Calculated properties

## TiB2 (space group P6/mmm), Ir migration by the vacancy mechanism, on Ti's site, paired with a vacancy of Ti
r²SCAN results
remark: this method missed its lab check; may not be converged with the cell's size
Q at fixed vacancy concentration: 4.68 eV

## trigonal V₂N (space group P3̄1m, no. 162), Ti diffusing by the vacancy mechanism, on V's site, paired with a vacancy of V
r²SCAN results
remark: this method missed its lab check; a lower path may be missing
Q at fixed vacancy concentration: 2.54 eV

## cubic RuTi (space group Pm3̄m, no. 221), Au diffusing by the vacancy mechanism, on Ru's site, paired with a vacancy of Ru
optB86b-vdW on r2SCAN geometries results
remark: the same calculation in r2SCAN missed its lab check; an upper bound
Q at fixed vacancy concentration: 3.67 eV

## cubic HfC (space group Fm3̄m, no. 225), Ir diffusing by the vacancy mechanism, on C's site, paired with a vacancy of C
PBEsol on r2SCAN geometries results
remark: the same calculation in r2SCAN missed its lab check
Q at fixed vacancy concentration: 2.81 eV

## NbC (space group Fm-3m), Bi migration by the vacancy mechanism, on Nb's site, paired with a vacancy of Nb
PBEsol on r2SCAN geometries results
remark: the same calculation in r2SCAN missed its lab check; the ideal crystal is unstable in this method; an upper bound
Q at fixed vacancy concentration: 3.29 eV

## cubic AuAl₂ (space group Fm3̄m, no. 225), Ta diffusing by the vacancy mechanism, on Al's site, paired with a vacancy of Al
RPBE on r2SCAN geometries results
remark: the same calculation in r2SCAN missed its lab check
Q at fixed vacancy concentration: 1.03 eV

## cubic PtAl₂ (space group Fm3̄m, no. 225), Au diffusing by the vacancy mechanism, on Al's site, paired with a vacancy of Al
optB86b-vdW on r2SCAN geometries results
remark: the same calculation in r2SCAN missed its lab check; an upper bound
Q at fixed vacancy concentration: 0.81 eV

## orthorhombic IrSi (space group Pnma, no. 62), Ru diffusing by the vacancy mechanism, on Ir's site, paired with a vacancy of Ir, axes b < a < c
optB86b-vdW on r2SCAN geometries results
remark: the same calculation in r2SCAN missed its lab check; an upper bound
Q at fixed vacancy concentration: 2.55 eV

## hexagonal Ti₃SiC₂ (space group P6₃/mmc, no. 194), Ca diffusing by the vacancy mechanism, on Si's site, paired with a vacancy of Si
optB86b-vdW on r2SCAN geometries results
remark: the same calculation in r2SCAN missed its lab check
Q at fixed vacancy concentration: 1.02 eV

## cubic OsAl (space group Pm3̄m, no. 221), La diffusing by the vacancy mechanism, on Al's site, paired with a vacancy of Al
r²SCAN results
remark: this method missed its lab check; an upper bound
Q at fixed vacancy concentration: 3.64 eV

## hexagonal NbSi₂ (space group P6₂22, no. 180), Ta diffusing by the vacancy mechanism, on Nb's site, paired with a vacancy of Nb
RPBE on r2SCAN geometries results
remark: the same calculation in r2SCAN missed its lab check; an upper bound
Q at fixed vacancy concentration: 4.75 eV

## cubic RuAl (space group Pm3̄m, no. 221), Os diffusing by the vacancy mechanism, on Al's site, paired with a vacancy of Al
r²SCAN results
remark: this method missed its lab check; an upper bound; a lower path may be missing; the vacancy wasn't relaxed in its final electronic state
Q at fixed vacancy concentration: 3.74 eV

## trigonal Ta₂C (space group P3̄m1, no. 164), Nb diffusing by the vacancy mechanism, on Ta's site, paired with a vacancy of Ta
PBEsol on r2SCAN geometries results
remark: the same calculation in r2SCAN missed its lab check
Q at fixed vacancy concentration: 3.10 eV

## cubic RhAl (space group Pm3̄m, no. 221), Ta diffusing by the vacancy mechanism, on Rh's site, paired with a vacancy of Rh
r²SCAN results
remark: this method missed its lab check; an upper bound
Q at fixed vacancy concentration: 3.53 eV

## NiAl (space group Pm-3m), Be migration by the vacancy mechanism, on Al's site, paired with a vacancy of Al
RPBE on r2SCAN geometries results
remark: the same calculation in r2SCAN missed its lab check; an upper bound
Q at fixed vacancy concentration: 1.76 eV

## NbN (space group P-6m2), Mn migration by the vacancy mechanism, on Nb's site, paired with a vacancy of Nb
r²SCAN results
remark: this method missed its lab check
Q at fixed vacancy concentration: 2.33 eV

## trigonal Ni₂Al₃ (space group P3̄m1, no. 164), Li diffusing by the vacancy mechanism, on Al's site, paired with a vacancy of Al
optB86b-vdW on r2SCAN geometries results
remark: the same calculation in r2SCAN missed its lab check; an upper bound
Q at fixed vacancy concentration: 0.64 eV

## hexagonal WC (space group P6̄m2, no. 187), Os diffusing by the vacancy mechanism, on C's site, paired with a vacancy of C
RPBE on r2SCAN geometries results
remark: the same calculation in r2SCAN missed its lab check; an upper bound
Q at fixed vacancy concentration: 2.24 eV

## ZrSi2 (space group Cmcm), Cu migration by the vacancy mechanism, on Zr's site, paired with a vacancy of Zr, axes c < a < b
r²SCAN results
remark: this method missed its lab check
Q at fixed vacancy concentration: 3.24 eV

## tetragonal NbAl₃ (space group I4/mmm, no. 139), Pt diffusing by the vacancy mechanism, on Al's site, paired with a vacancy of Al
optB86b-vdW on r2SCAN geometries results
remark: the same calculation in r2SCAN missed its lab check
Q at fixed vacancy concentration: 2.27 eV

## hexagonal NbB₂ (space group P6/mmm, no. 191), Ca diffusing by the vacancy mechanism, on Nb's site, paired with a vacancy of Nb
optB86b-vdW on r2SCAN geometries results
remark: the same calculation in r2SCAN missed its lab check
Q at fixed vacancy concentration: 6.13 eV

## MoP (space group P-6m2), V migration by the vacancy mechanism, on Mo's site, paired with a vacancy of Mo
RPBE on r2SCAN geometries results
remark: the same calculation in r2SCAN missed its lab check
Q at fixed vacancy concentration: 3.81 eV

## WSi2 (space group I4/mmm), Zr migration by the vacancy mechanism, on W's site, paired with a vacancy of W
r²SCAN results
remark: this method missed its lab check; may not be converged with the cell's size; an upper bound
Q at fixed vacancy concentration: 6.94 eV

## cubic Mo₃Al (space group Pm3̄n, no. 223), Mg diffusing by the vacancy mechanism, on Mo's site, paired with a vacancy of Mo
r²SCAN results
remark: this method missed its lab check; an upper bound
Q at fixed vacancy concentration: 2.79 eV

## Nb2N (space group P-31m), Li migration by the vacancy mechanism, on Nb's site, paired with a vacancy of Nb
r²SCAN results
remark: this method missed its lab check
Q at fixed vacancy concentration: 2.85 eV

## cubic HfN (space group Fm3̄m, no. 225), Ga diffusing by the vacancy mechanism, on N's site, paired with a vacancy of N
optB86b-vdW on r2SCAN geometries results
remark: the same calculation in r2SCAN missed its lab check
Q at fixed vacancy concentration: 3.23 eV

## cubic RuSi (space group Pm3̄m, no. 221), In diffusing by the vacancy mechanism, on Ru's site, paired with a vacancy of Ru
r²SCAN results
remark: this method missed its lab check; may not be converged with the cell's size
Q at fixed vacancy concentration: 2.97 eV

## orthorhombic TiSi₂ (space group Fddd, no. 70), Be diffusing by the vacancy mechanism, on Si's site, paired with a vacancy of Si, axes a < b < c
r²SCAN results
remark: this method missed its lab check
Q at fixed vacancy concentration: 0.68 eV